First-principles data

single Ru adatom at a B step (with a triangular microfacet) of Ru(0001), with Sn in every third edge site | DFT (PBEsol) (remark: functionals disagree on its spin; the added element's arrangement is assumed) | energy at the step's foot relative to the terrace -0.591 eV
single Rh adatom at an A-type step on Rh(111) with Mn in every other edge site | DFT (PBEsol) (remark: the adatom is metastable, as it's lower once it enters or rearranges the surface; the added element's arrangement is assumed) | energy at the step's foot relative to the terrace -1.268 eV
isolated Mo adatom at the A-type step (square microfacet) of Ir(111) | r²SCAN+rVV10 | energy at the step's foot relative to the terrace -1.575 eV
isolated Mn adatom at a close-packed step edge of Cu(100) | DFT (PBEsol) | energy at the step's foot relative to the terrace -0.536 eV
Mo adatom at a close-packed step on Mo(110) with Sn at alternate step-edge sites | r²SCAN+rVV10 (remark: the adatom is metastable, as it's lower once it enters or rearranges the surface; the slab's magnetism may be an artefact; the added element's arrangement is assumed) | energy at the step's foot relative to the terrace -0.498 eV
isolated Ru adatom at a close-packed step edge of W(110) | DFT (PBEsol) | energy at the step's foot relative to the terrace -0.173 eV
single Cu atom adsorbed at the B step edge (triangular microfacet) of Pt(111) | r²SCAN+rVV10 (remark: the slab's magnetism may be an artefact) | energy at the step's foot relative to the terrace -0.674 eV
isolated Ta adatom at the A-type step (square microfacet) of Co(0001) | r²SCAN+rVV10 | energy at the step's foot relative to the terrace -0.771 eV
Ag monomer at an A step, the kind with square microfacets, on Ag(111) | RPBE | energy at the step's foot relative to the terrace -0.335 eV
isolated Ti adatom at the A-type step (square microfacet) of Ni(111) | RPBE | energy at the step's foot relative to the terrace -0.878 eV